Calculated properties

Task: estimate the LDA result for an atomically thin sheet of r-BN [R3m] (number of layers: 4) (remark: doubtful).
Answer: electron affinity 1.80 eV
When BN (cubic, F-43m) is measured, the electron affinity is -0.3 eV.

Task: estimate the LDA result for Ag₄Mg₃PbPt₄ [Pmm2].
Answer: volume 17.7 Å³ per atom

Task: estimate the PBE result for the As₂MnY(100) surface [P4/nmm] (7.7 Å thick).
Answer: mean distance to the nearest neighbour 2.566 Å, distance between the film's outermost nuclei 5.992 Å and shortest distance between two atoms 2.355 Å

Q: What does PBE+D3 give for a neutral Te monovacancy in rock-salt GaTe [Fm3̄m] (32-site supercell, μ_Ga at the Ga-rich limit) (remark: doubtful: it includes the strain energy of another functional's geometry)?
A: The formation energy is 1.40 eV.

Task: estimate the r2SCAN result for Hf substituting for Bi in tetragonal scheelite BiVO4 [I41/a] (1 in 4).
Answer: net spin moment of the cell 1 μB and largest spin moment on one atom 0.678 μB

Q: What does MACE-MPA-0 (machine-learned potential) give for ZrTiO4 [Pmc21] (remark: doubtful)?
A: The volume is 19.5 Å³ per atom.

Task: estimate the PET-OMat-S (machine-learned potential) result for ordered Sn₀.₆₂₅Si₀.₃₇₅ [P4̄3m].
Answer: volume 30.0 Å³ per atom

Task: estimate the HSEsol result for the 4H-Ge(0001) surface (13.4-Å-thick slab passivated with hydrogen).
Answer: computed band gap 0.73 eV

Q: What does LDA give for a (101̄0)-oriented film of CrPtSb₂ (about 7 Å thick, with arsenic in place of the outermost antimony)?
A: The density of states within about 0.2 eV of the Fermi level is 0.562 states/eV per atom, the spin polarisation near the Fermi level is 27.46 % and the largest spin moment on one atom is 2.901 μB.

Task: estimate the optB88-vdW result for a Hf-on-Zr substitution in ordered Zr₀.₅Ti₀.₅Si₂ [F222] (16.7% Hf-doped).
Answer: density of states within about 0.4 eV of the Fermi level 0.360 states/eV per atom

Task: estimate the PBEsol result for neutral interstitial Mg in ordered Mg₀.₂₅Zn₀.₇₅O [P3m1] (biaxial ε∥ = -2% on (0001), 32 atoms/cell).
Answer: largest shift of a host atom 1.632 Å

Q: What does vdW-DF-C09 give for a Nb-on-Ti substitution (site 1 of 2) in C₂SiTi [P3m1] (1 out of 8) (remark: doubtful: it includes the strain energy of another functional's geometry)?
A: The substitution energy is 0.84 eV.

Q: What does PW91 give for a neutral Zn-on-Sn antisite in ZnSnO3 [R32] (40-atom cell, from the pure elements) (remark: doubtful: it includes the strain energy of another functional's geometry)?
A: The formation energy is 3.04 eV.

Task: estimate the r²SCAN+rVV10 result for the cubic CTi(001) surface (8.6 Å thick).
Answer: density of states within about 0.2 eV of the Fermi level 0.142 states/eV per atom

Task: estimate the PBEsol result for a Sn-on-Al substitution (12-fold site) in Al₂Pt₃Zn₃ [Pm] (1 out of 8).
Answer: density of states within about 0.4 eV of the Fermi level 0.295 states/eV per atom

Q: What does PBEsol give for the cubic BP(110) surface (14.4 Å thick)?
A: The electron affinity is 5.23 eV.